We ran PBEsol on tin solute at the Σ3[1-10](111) symmetrical tilt grain boundary in body-centered cubic molybdenum (1 solute atom per 0.69 nm²) (remark: the same calculation in r2SCAN missed its lab check) and found that its energy change on moving the solute from a substitutional site in bulk Mo to the most stable segregation site is -0.99 eV.